Formula & Space group & Case & Method & Empty surface states below conduction bottom [eV] & Tensile surface stress averaged over directions [N/m] \\
\hline
FeCaO$_2$Cl & C2/m & (20$\bar{1}$) face, terminated by OCl over Fe & r2SCAN+U & 0.16 & 2.0 \\